Calculated properties

At the GGA-PBE level, SnGeSi2O8 (#1) shows an E_mix (ref. SnSiO4 and GeSiO4, both P21) of -1.077 meV atom⁻¹.